compound & case & functional & remark & result \\
\hline
In on Se's site in free-standing monolayer InSe & - & rev-vdW-DF2 & not checked against measurements & formation energy in the 0 charge state from solid In and solid Se 2.59 eV; formation energy of the neutral defect under In-rich conditions 1.70 eV; formation energy of the neutral defect under Se-rich conditions 3.48 eV \\
single MoS2 sheet & one impact of a neutral 25 eV H atom, incident along the normal, on a line that passes 1.44 Å from S at the top and 1.89 Å from S at the top, slab at 0 K, at the moment of the greatest force on the projectile & r2SCAN molecular dynamics & one trajectory, not a mean & force experienced by the projectile 5.2 eV/Å; projectile distance to the closest molybdenum atom 1.45 Å; projectile depth below the topmost host atom (negative if above) 1.48 Å; kinetic energy of the projectile 24.45 eV \\